the gas-phase ligand exchange TaF5 + AlH3 → TaHF4 + AlH2F / r2SCAN-D4//ωB97X-D3(BJ) (remark: not checked against measurements) / enthalpy of reaction at 298 K: -9.7 kJ/mol
fluorinated hexagonal La2O3(0001), with 15.0 F per nm², band of the skeletal bend at La bonded to five F and three O (mixed with the antisymmetric La-O stretch of O bonded to three La; the higher in wavenumber of 2 such; one mode per cell), 1.2 nm² cell / rev-vdW-DF2 (remark: not checked against measurements; one of several forms of this termination) / infrared intensity I⊥ (per cell, field perpendicular to the surface plane): 46 km/mol
O at the Σ13 (431)[-111] symmetric tilt grain boundary in fcc Cu, one solute atom per 0.98 nm² / DFT (PBEsol) (remark: only its sign in r2SCAN was checked against measurements) / Rice-Wang change in work of separation per solute atom, solute left in its as-cleaved position (negative if embrittling): -0.62 eV
gas-phase abstraction Ru(EtCp)(dmpd) + OH → Ru(cyclo[C(CH2CH2)CHCHCHCH])(dmpd) + H2O, dmpd: 2,4-dimethylpentadienyl / PBE0-D3(BJ)//ωB97X-D3(BJ) (remark: the same calculation in ωB97M-V missed its lab check on activation energies; the saddle lies below the separated products) / enthalpic barrier at 298 K from infinitely separated reactants along the doublet reaction path: -32.4 kJ/mol
Tm-doped m-Hf0.5Zr0.5O2 (P21/c), 18.8 cat% Tm, with 4.69% compensating O vacancies, unstressed, disorder represented by a single Hf13Zr13Tm6O61 quasirandom cell / r2SCAN+rVV10 / density: 8.043 g cm⁻³ / effective polar vibrational mode frequency: 338 cm-1
gas-phase dissociative electron attachment e⁻ + FeCpH(CO)2 → FeH(CO)2⁻ + Cp / r2SCAN-D4//ωB97X-D3(BJ) (remark: not checked against measurements; the double hybrid and the other functionals disagree) / thermochemical onset at 0 K: 2.43 eV
molybdenum (Im-3m, cubic), Cl–vacancy complex, vacancies in thermal equilibrium, Cl2 partial pressure of 1 bar, neglecting compound formation / RPBE on rescaled r2SCAN geometries (remark: not checked against measurements) / log10 of the chlorine solubility (atoms per host atom) at 100 °C: -48.8 / log10 of the chlorine solubility (atoms per host atom) at 400 °C: -28.6 / log10 of the chlorine solubility (atoms per host atom) at 800 °C: -19.2
InGaZnO4 in a low-density amorphous state at 4.75 g/cm³, O atom (bonded to 1 In and 3 Zn; 3.28 Å from the defect) at an O vacancy (charge 0; the missing O was bonded to 1 In, 1 Ga and 1 Zn; nearest metals In at 1.6 Å, Ga at 1.7 Å, Zn at 1.8 Å, In at 3.7 Å and Zn at 4.0 Å) / LAK on r2SCAN geometries (remark: such values missed their lab check; a learned potential made the glass) / oxygen-17 quadrupolar coupling C_Q: 1.60 MHz
dissociative attachment process e + CH2F → H⁻ + CHF in the gas phase / B2GP-PLYP-D3(BJ)//ωB97X-D3(BJ) (remark: not checked against measurements) / thermochemical onset at 0 K: 3.60 eV
TiN(001)/a-HfO2/TiN(001) MIM structure with 5.2 added oxygen atoms per nm², N atom (bonded to 1 Al at 1.86 Å and 3 Ti at 1.97 to 2.03 Å; bonded to the added Al; in the electrode's outer plane) at Al on Ti's site (0.9 Å outside the electrode's outer plane) in a stack / r2SCAN ΔSCF (remark: atoms' shifts narrowly missed their lab check; one small model of the interface; the stack has a lower, rebuilt form; includes a wider rearrangement of the stack; atoms move off their sites) / N 1s core-level shift relative to the same atom in the defect-free structure: -0.47 eV
gaseous AsH2(NH2)⁺, doublet, cation of: aminoarsine / ωB97X-D3(BJ) / stockholder (Hirshfeld) charge on As: 0.56 e / charge from Hirshfeld population analysis on each terminal H bound to the central As: 0.09 e / Hirshfeld charge of the amido ligand: 0.26 e / As Hirshfeld spin population: 0.50 / Hirshfeld spin population on each terminal H atom bonded to the central As: 0.06 / sum of Hirshfeld atomic spin populations over the amido ligand: 0.38
aqueous [PtCl2(OH)2(H2O)2], octahedral, singlet / ωB97M-V/SMD//B3LYP-D4 with no outer waters / WBO(Pt–Cl): 0.47 / Wiberg bond index (WBI) between Pt and the hydroxo ligand: 0.62 / Wiberg bond index between platinum and the aqua ligand: 0.27
AlN(0001) with 75% of the surface Al atoms bearing NH2 and 25% bearing NH3, reaction Ru(tmm)(CO)3 → Ru(tmm)(CO)2* + CO (Ru(tmm)(CO)3 = tricarbonyl(trimethylenemethane)ruthenium), surface cell area 1.00 nm², p = 10 Pa / transition-state theory on optB88-vdW//r2SCAN+rVV10 (remark: r2SCAN+rVV10 missed its lab check on sticking probabilities; the polar slab has an unscreened field; the saddle may be that of another motion) / Arrhenius activation energy of the reaction from the adsorbed state at 250 °C: 1.63 eV / log10 of the first-order rate constant for reaction of the adsorbed species, in s⁻¹, at 250 °C: -2.4 / log kb (base 10, backward reaction, s⁻¹) at 250 °C: 5.7 / base-10 logarithm of the reactive sticking coefficient, 250 °C: -14.4
Lu7Te (Cmcm), r2SCAN structure, axes a < b < c / r2SCAN + Boltzmann transport with a constant mean free path (remark: this method missed its lab check; a lower, magnetic state may exist; so anisotropic that a polycrystal's value can lie far from the mean) / 1/(e·abs(mean RH)) at 295 K: 0.703 ×10²² cm⁻³ / μH/λ at 295 K (mean free path λ in nm): 3.20 cm²/(V s)
Ru(0001), with a quarter layer of O in hcp hollows (2×2), Si atom (in C2H6ClSi; bonded to 2 C and Cl, and to O of the surface) of reacted SiMe2Cl2 (split into C2H6ClSi (on O and Ru) and Cl (on Ru)), coverage 0.99 per nm² / r2SCAN ΔSCF on r2SCAN+rVV10 geometries (remark: not checked against measurements; other products may be lower) / core-level Si 2p3/2 binding-energy shift (relative to Si bonded to 2 C and 2 Cl in gaseous SiMe2Cl2, after adding the adsorbate-free surface's work function): -1.51 eV / initial-state part of the Si 2p3/2 shift (relative to Si bonded to 2 C and 2 Cl in gaseous SiMe2Cl2, after adding the adsorbate-free surface's work function): 0.42 eV / final-state (screening) part of the Si 2p3/2 shift (relative to Si bonded to 2 C and 2 Cl in gaseous SiMe2Cl2, after adding the adsorbate-free surface's work function): -1.93 eV
an isolated pair of neutral Se and Ag atoms, lowest electronic state found, positive if the Ag end is positive / scalar-relativistic r2SCAN / electric dipole moment μ(r = 0.7 Å): -0.18 D / electric dipole moment μ(r = 0.8 Å): -1.43 D / electric dipole moment μ(r = 0.9 Å): -0.66 D / electric dipole moment μ(r = 1 Å): 0.14 D / electric dipole moment μ(r = 1.1 Å): 0.80 D / electric dipole moment μ(r = 1.2 Å): 0.41 D
interstitial H in amorphous In-Ga-Zn oxide (In:Ga:Zn = 1:2:1), 171-atom sample no. 3 / HISS (remark: a learned potential made the glass; not checked against measurements) / charge transition level ε(+1/-1) below the CBM using the lowest-energy site of each charge state (-1 state restricted to the hydride): -0.34 eV / EC − ε(+1/-1) with each charge state at its lowest-energy site: -0.28 eV
breaking of the V-O bond in a cluster model of V2O5, VO(OH)2-OVO(OH)2, on reaction with H3PO4 in the aqueous phase, 3 extra explicit H2O, [etchant] = 1 M, incoming ligand coordinates to the metal first / ωB97M-V/SMD//B3LYP-D4 (remark: this method missed its lab check; includes the metal's uptake of water; the metal may hold too few waters; forms with a further bridge, which can be much lower, were left out) / electronic energy of the pre-reaction complex with respect to the separated reactants: -45.2 kJ/mol / relative electronic energy of TS1 (V–O bond forming, separated reactants = 0): -34.4 kJ/mol / ΔE_elec of Int1 (incoming non-aqua ligand coordinated to the metal, bond not yet cleaved) relative to infinitely separated reactants: -72.0 kJ/mol / Eel(TS2, H transfer) − Eel(separated reactants): -38.0 kJ/mol / electronic energy of the second intermediate (bond intact, new non-water ligand on the metal) relative to separated reactants: -54.9 kJ/mol / electronic energy of the vanadium–oxygen bond cleavage transition state (TS3) referenced to the infinitely separated reactants: -29.2 kJ/mol
B1 lead(II) sulfide, tantalum at an interstitial site / DD-RSH-CAM (remark: a lower state may be missing; a further charge may be stable; this method missed its lab check) / most positive stable charge: 5 e / lowest charge state that is stable: 0.00 e
the gas-phase dissociative electron attachment e⁻ + [ZnBr2]2 → ZnBr2⁻ + ZnBr2 / PBE0-D3(BJ)//ωB97X-D3(BJ) (remark: not checked against measurements) / thermochemical onset at 0 K: -0.33 eV
HfO2 in the tetragonal P42/nmc phase with 3.12% yttrium and 3.12% tantalum substitution on the cation sublattice, unstressed, disorder represented by a single Hf30YTaO64 quasirandom cell / r2SCAN+rVV10 (remark: this method missed its lab check) / energy relative to the polar orthorhombic Pca2_1 phase: 72.4 meV per formula unit
amorphous In-Ga-Zn oxide (In:Ga:Zn = 1:3:2), metal with a share of the trapped electrons at interstitial H (charge -1; with two electrons trapped on metals) / LAK on r2SCAN geometries (remark: such values missed their lab check, which had only other elements; a learned potential made the glass; some sites may ionize in a larger cell; some sites include a lasting rearrangement of the glass; most sites are probably less stable than at charge +1) / mean magnitude of the ¹¹⁵In quadrupolar coupling constant C_Q over 14 sites where that atom is In: 326 MHz / minimum magnitude of the ¹¹⁵In quadrupolar coupling constant C_Q over 14 In sites: 202 MHz / upper end of the range of ¹¹⁵In C_Q magnitudes at 14 indium sites: 517 MHz / 1σ variation over 14 In sites in the unsigned ¹¹⁵In NMR quadrupolar coupling C_Q: 101 MHz / unsigned ¹¹⁵In QCC (C_Q), avg. of the 5 sites with In–O CN of 3: 296 MHz / unsigned ¹¹⁵In QCC (C_Q), avg. of the 6 sites with In–O CN of 4: 363 MHz
dissociative attachment process e + SiF4 → F⁻ + SiF3 in the gas phase / r2SCAN-D4//ωB97X-D3(BJ) (remark: not checked against measurements) / thermochemical onset at 0 K: 3.56 eV
an isolated pair of neutral Ca and Mo atoms, lowest electronic state found, spin-unrestricted / scalar-relativistic r2SCAN / net number of unpaired spins at a separation of 0.3 Å: 4 / net number of unpaired spins at a separation of 0.35 Å: 4 / net number of unpaired spins at a separation of 0.4 Å: 2 / net number of unpaired spins at a separation of 0.45 Å: 0.00 / net number of unpaired spins at a separation of 0.5 Å: 0.00 / net number of unpaired spins at a separation of 0.6 Å: 0.00